Calculated properties

## Na4SeS [P4/mmm]
rVV10 results
remark: doubtful: it includes the strain energy of another functional's geometry
energy relative to the composition-weighted average of Na₂Se and Na₂S in their Fm3̄m forms: 4.597 meV/atom

## ordered Na₂Se₀.₇₅S₀.₂₅ [#221]
LC-ωPBE results
remark: doubtful: it includes the strain energy of another functional's geometry
energy relative to the composition-weighted average of Na₂Se and Na₂S in their Fm3̄m forms: 3.122 meV/atom